Computed values

Within r2SCAN+SOC, MgLaZn [P-62m] is found to have a calculated band gap of 0.00 eV.